Simulation summary

ordered Hf0.5Zr0.5O2 (No. 4), Cr_i defect, ordered alloy / HSE06 (remark: a lower state may be missing; this method missed its lab check on levels) / 300 K emission peak width (FWHM) for capture of a VBM hole by the +2 charge state: 0.66 eV
As-doped β-Ga2O3 (C2/m, 4.17% of Ga sites substituted, 1.6×10²¹ cm⁻³), ordered array of neutral impurities, 6 nearest-neighbor O, pure host's r2SCAN lattice, local symmetry Cs, spin-orbit coupling neglected / HSE06 on r²SCAN geometries (remark: not checked against measurements) / theoretical intrinsic band gap of the host material: 4.149 eV
Co substituting for one Cu atom in the first layer of the Cu(111) surface / rev-vdW-DF2 (remark: this method missed its lab check on pure metals) / Co-for-Cu replacement energy (reference states: ferromagnetic solid for Co, elemental solid for Cu): 0.96 eV
OSG (SiCOH) with one methyl group per Si atom (modeled as Si22C22O33H66), reaction Si-CH3 + HBr → Si-Br + CH4 of one molecule with one Si-CH3 bond, typical bond of 1.84 Å, Si under attack with bonds to O at 1.62, 1.63, 1.63 Å and to C at 1.84 Å, leaving C bonded to 3 H and 1 Si, making 111°, 111° and 111° with the bond / rev-vdW-DF2 on r²SCAN+rVV10 geometries (remark: not checked against measurements; the glass is a bond-switching model) / energy of the unreacted molecule adjacent to the bond vs. the isolated molecule and guest-free glass: -0.11 eV
single Ru adatom at a B step (with a triangular microfacet) of Ru(0001), with Ta in every third edge site / RPBE (remark: the same calculation in r2SCAN+rVV10 missed its lab check on metal adatoms; the added element's arrangement is assumed) / ΔE_ads at the bottom of the step, from the free atom (negative for exothermic adsorption): -5.341 eV
H-Ge(110) surface with each top Ge atom singly terminated, etch step (*Ge)(*GeH)Ge(OH)2 + HF(g) → (*GeH)GeF(OH)2 + *GeH (HF breaking the Ge-Ge back bond; once the site has reacted with 1 H2O), 1.36 nm² slab model / HSE06-D3(BJ)//r²SCAN+rVV10 (remark: its k-points omit Γ, so the gap may be too wide) / theoretical Eg of the thin slab before reaction, surface states included: 2.39 eV / slab valence band maximum (VBM) including surface states, relative to vacuum, before reaction: -5.19 eV / pre-reaction lowest unoccupied energy level of the slab with respect to vacuum: -2.81 eV / theoretical energy gap Eg of the thin slab with its surface states after reaction, before product desorption: 2.46 eV
halite-structured Al0.75Sc0.25N with a cation-site Ca occupancy of 4.17% and an anion-site O occupancy of 4.17%, zero external stress, random alloy modelled by one Al34Sc12Ca2N46O2 SQS / r²SCAN+rVV10 (remark: this method missed its lab check) / energy relative to the wurtzite phase: 184.6 meV per formula unit
Ta(CH3O)2(NH2)* dissociation into Ta(CH3O)2* + NH2* on the nitrogen-terminated (10-11) surface of ε-TaN / optB88-vdW//rev-vdW-DF2 (remark: the same calculation in rev-vdW-DF2 missed its lab check) / activation barrier relative to the adsorbed reactant: 0.60 eV
third transition state in the aqueous cleavage of the Si-F bond of Si(OH)3-F by water, 4 further explicit waters, in pure water, associative path; at this point: Si-F breaks / B3LYP-D4/C-PCM / silicon–fluorine separation along the bond to the leaving group: 2.260 Å / modulus of the imaginary frequency ωi: 181 1/cm
amorphous SiOCN with 11% H (modelled as Si40O40N18C10H14), reaction Si-O + H2S → Si-SH + H-O of one molecule with one Si-O bond, at one 1.66 Å bond picked as typical, with the attacked Si bonded to 2 O, 1 N and 1 C, and the leaving O to 2 Si at an angle of 120° to the bond / transition-state theory on r²SCAN+rVV10 (remark: not checked against measurements; the glass is a bond-switching model; rough, as the saddle's unstable mode wasn't resolved; the attacked bond doesn't fully break; no tunnelling or back reaction) / log10 of the frequency factor in s⁻¹ at 25 °C, zero-point term included: 12.5 / decadic logarithm of the rate coefficient in s⁻¹ for a molecule in the site neighbouring the bond at 400 °C: -6.2 / log₁₀ of the pseudo-first-order rate constant per bond in s⁻¹, in equilibrium with gas at 1 bar and 400 °C: -15.0 / log10 of the frequency factor in s⁻¹ at 400 °C, zero-point term included: 12.4 / decadic logarithm of the rate coefficient in s⁻¹ for a molecule in the site neighbouring the bond at 900 °C: 1.7 / log₁₀ of the pseudo-first-order rate constant per bond in s⁻¹, in equilibrium with gas at 1 bar and 900 °C: -6.6
bilayer of PtSSe (Se-Pt-S from the bottom) on H-MoTe2 in AbA BcA stacking, bottom-up stacking notation, uppercase anions, strained into a commensurate 1×1 cell / LDA (remark: not checked against measurements) / interlayer gap Δz between the interfacial atomic planes: 3.034 Å / ΔV (top vacuum − bottom vacuum): -964.2 mV / interlayer shear mode of rigid layers: 20.0 1/cm / ω_LBM (rigid layers): 26.6 1/cm
free pair of neutral rhenium and iridium atoms, lowest electronic state found, interaction energy divided by the bare nuclear Coulomb repulsion / scalar-relativistic r²SCAN (remark: not checked against measurements) / screening function at r = 0.45 Å: 0.0411 / screening function at r = 0.5 Å: 0.0321 / screening function at r = 0.6 Å: 0.0195 / screening function at r = 0.7 Å: 0.0124 / screening function at r = 0.8 Å: 0.00808 / screening function at r = 0.9 Å: 0.00532
an O vacancy near the interface of orthorhombic HfO2(100) on amorphous SiO2, 5.0 Å into the amorphous SiO2 from interface 1, total charge +1, reaction: Si-H-Si → Si-Si + H on a nearby anion / HISS + transition-state theory with a kT/h prefactor (remark: one path at one site in one model; not checked against measurements) / log10 of the ZPE-corrected forward rate constant in s⁻¹ at 125 °C: -7.2 / log10 of the ZPE-corrected forward rate constant in s⁻¹ at 400 °C: 1.2
bare (001) surface of C54-TiSi2, C atom (bonded to 3 F, and to Si of the surface) of intact adsorbed CF3, adsorbate coverage of 0.64 per nm² / r²SCAN ΔSCF on r²SCAN+rVV10 geometries (remark: not checked against measurements; the thin slab distorts; the surface is metastable, as it has a lower form) / XPS chemical shift of C 1s vs. C bonded to 4 H in CH4(g) (adsorbate-free surface work function added): 3.64 eV / initial-state C 1s binding energy shift (vs. C bound to 4 H in gaseous CH4, work function of the adsorbate-free surface added): 6.95 eV / final-state (FS) term of the C 1s CLS (ref. C bound to 4 H in CH4 gas, adsorbate-free surface WF added): -3.31 eV
the reaction OCFO* → CO2* + F* on Ir(100) / optB88-vdW//rev-vdW-DF2 (remark: the same calculation in rev-vdW-DF2 missed its lab check; the saddle is mainly another motion than the bond's breaking) / activation barrier relative to the adsorbed reactant: 0.95 eV
zinc-blende aluminium antimonide, W_Al defect, defect charge +1, spin moment 2 μB, concentration 1·10²⁰ cm⁻³, neglecting scattering by free electrons and holes / r²SCAN + T-matrix and Boltzmann transport (remark: this method missed its lab check on dopants that give free carriers; the defect's scattering is probably a little low; leaves out scattering by the defect's spin or reorientation) / lattice thermal conductivity reduction at room temperature: 64 % / increase in thermal resistivity at room temperature: 29 m K/kW
intermediate of acidic H3O⁺ hydrolysis breaking the Si–O bond of the SiO2 model cluster Si(OSiH3)(OH)2-OSiH3 in water, 2 further explicit waters, etchant at 1 mol/L, associative path; at this point: adduct / ωB97M-V/SMD//B3LYP-D4 / bond order (Wiberg) of the Si–O linkage to the departing fragment: 0.41 / IAO charge on the central Si atom: 1.90 e / IAO charge on the leaving O: -0.84 e
In-Ga-O in the amorphous phase (In:Ga at. ratio 2:1), O atom (bonded to 3 In and 1 Ga; 2.89 Å from the defect) at an O vacancy (charge 0; the missing O was bonded to 2 In and 1 Ga; nearest metals Ga at 1.6 Å, In at 1.9 Å, In at 2.6 Å, Ga at 3.1 Å and In at 3.6 Å) / r²SCAN (remark: such values missed their lab check; a learned potential made the glass) / ¹⁷O quadrupole coupling C_Q (eQV_zz/h): -2.91 MHz / electric field gradient asymmetry parameter: 0.26
free-standing defect-free H-phase WSe2 monolayer with one Ag adatom, at 4% biaxial tensile strain / rev-vdW-DF2 on r²SCAN+rVV10 geometries (remark: not checked against measurements) / trans-sheet penetration energy barrier measured from the as-landed position: 2.54 eV
product complex of the vapor-phase ligand redistribution WO2Cl2 + AlH(CH3)2 → WH(O)2Cl + Al(CH3)2Cl, spin multiplicity 1 / ωB97M-V//ωB97X-D3(BJ) (remark: not checked against measurements) / H_rel (298 K, separated reactants as zero): -166.3 kJ/mol
α-cristobalite SiO2(101) surface with 4.9 single silanols/nm², etch step (*O)3SiBr + HF(g) → (*O)3SiF + HBr(g) (HF replacing Br), 1.63 nm² slab model / RPBE//r²SCAN+rVV10 (remark: not checked against measurements) / adsorption energy ΔE_ads of the unreacted species (more negative = more strongly bound): -0.31 eV
hydroxylated monoclinic HfO2(001), with 7.6 bridging OH per nm², ordered monolayer of the silanetriol C12H28O3Si (O-H* + R-Si(OH)3 → O-Si(OH)2R* + H2O, R = dodecyl), 3.79 molecules per nm², 1 per cell / r²SCAN+rVV10 on rev-vdW-DF2 geometries (remark: not checked against measurements; the silanes aren't cross-linked) / energy of reaction per attached molecule starting from the unfunctionalised substrate and the gas (negative if downhill): -2.14 eV
a 6-atom Mn cluster on Mo(110), unreacted with the surface / r²SCAN+rVV10 (remark: this method missed its lab check) / energy of the non-flat (heaped or upright) geometry referenced to the flat-lying geometry: 1.41 eV
a Ga vacancy near the interface of pseudomorphic Al0.5Ga0.5N on GaN(0001), 6.0 Å into the Al0.5Ga0.5N from interface 2, the N face, (000-1), of GaN against Al0.5Ga0.5N, at a site bonded to 4 N / HISS (remark: one site in one model; the defect moves or rebonds away from this site; not converged with the cell's size; the same calculation in HSE06 missed its lab check) / U_eff = E(q+1) + E(q−1) − 2E(q) at q = +3: 0.89 eV